DFT results

anion-site As-doped (4.17%) layered hexagonal Al0.75Sc0.25N, constrained flat (fully relaxed, single Al36Sc12N46As2 SQS) was studied in r2SCAN (remark: the same calculation in HSE06 missed its lab check), where its calculated band gap (counting any defect levels) equals 1.71 eV.